r2SCAN+rVV10 run on scandium-doped Hf0.5Zr0.5O2, antipolar orthorhombic phase (Pbca), 6.25% of cation sites doped, 1.56% of oxygen sites vacant as compensation, clamped to the polar phase's (111) plane at +2% biaxial strain, in its own lowest orientation, one quasi-random Hf15Zr15Sc2O63 cell finished: crystal volume per cation-sublattice site = 34.12 Å^3, average biaxial film stress σf (compressive negative) = 7.6 GPa